DFT results

r2SCAN run on HfZrNb2N4 in P-1, point defect S_{N} (next to 1 Hf, 3 Nb and 2 Zr), 1 in every 16 substituted finished: electronic density of states near the Fermi level (within about 0.4 eV) = 0.251 states/eV per atom
r2SCAN+rVV10 run on GeI2 (germanium(II) iodide) in R-3m, point defect Te_{I} (site 2 of 3), with 4.17% tellurium (remark: doubtful: the moment doesn't fit the electron count, so bands are partly filled on this k-mesh) finished: total magnetization of the cell = 0.779 Bohr magnetons, largest local magnetic moment (spin contribution) = 0.157 Bohr magnetons
optB86b-vdW run on InSnSb2 in R-3m finished: electronic density of states near the Fermi level (within about 0.4 eV) = 0.521 states/eV per atom
r2SCAN run on LaNiSnSi in Cmcm, (0 0 1) surface plane, film 4.3 angstroms in thickness finished: surface energy γ = 1.18 J m⁻²